| Compound | Space group | System | Functional | Result | lab value |
|---|---|---|---|---|---|
| Hf2Co2Ni5 | C2/m | - | r²SCAN | incompressibility 197 GPa | - |
| RhOsEuSi2 | No. 119 | - | r²SCAN | interband contribution to ε2 at 0.5 eV 45; interband contribution to ε2 at 0.75 eV 35; interband contribution to ε2 at 1 eV 18; interband contribution to ε2 at 1.25 eV 15; interband contribution to ε2 at 1.5 eV 16; interband contribution to ε2 at 2 eV 15 | - |
| Al4RuLaGe2 | No. 123 | - | r²SCAN | incompressibility 98 GPa | - |
| Co | P4132 | - | r²SCAN | E_f 0.05 eV/atom | Co (β, fcc, Fm-3m): formation enthalpy 0.11 kcal/mol, or 0.00477 eV/atom (298 K, relative to α hexagonal Co) |
| PtPd4Ni5 | No. 123 | - | r²SCAN | magnetic moment 0.61 μB/atom | - |
| Ag3MgSr2As4 | No. 115 | - | r²SCAN | L* 66; CIE 1976 a* coordinate -4; CIELAB b* (+ yellow, − blue) -2; CIELAB chroma C* 5 | - |
| Ba2GeSbSe5 | Cmc21 | 121Sb Mössbauer spectrum | r²SCAN+rVV10 | δIS (Sb, rel. to InSb) -7.23 mm/s; eQV_zz(Sb) 7.02 mm/s; Vzz at the Sb nucleus -16.0 ×10²¹ V/m²; EFG asymmetry parameter η at the Sb site 0.31 | - |
| C8H10FNO4 | No. 5 | - | HSE06 | computed Eg (direct) 6.28 eV; computed fundamental gap including spin–orbit effects 6.16 eV | - |